First-principles data

compound & system & functional & remark & carbon 1s binding energy relative to that of C bonded to 3 H and one N in cyclopentadienyl tris(dimethylamino)hafnium vapour [eV] & initial-state contribution to the C 1s core-level shift relative to C bonded to 3 H and N in gas-phase HfCp(NMe2)3 [eV] & final-state contribution to the C 1s core-level shift relative to C bonded to 3 H and N in gas-phase HfCp(NMe2)3 [eV] \\
\hline
α-cristobalite SiO2(101) with 4.9 Q³ silanols/nm² & C atom (in C9H17HfN2O3; bonded to 3 H and N; one of 3 alike) of the adsorbed product of the step O-Hf(C5H5)(NMe2)2* + O3 → O-Hf(C5H5)(NMe2)(NMeCH2-OOOH)* (earlier: HfCp(NMe2)3 binds at O-H and loses NMe2 as HNMe2), at a coverage of 0.61/nm² & r2SCAN ΔSCF on r2SCAN+rVV10 geometries & not checked against measurements; the product may have lower forms & 0.51 & 0.97 & -0.46 \\